We ran hybrid DFT (HSE06) on Rb8K4AsP3 [Imm2] and found that its P–neighbour distance averaged over the 11 closest atoms is 3.635 Å.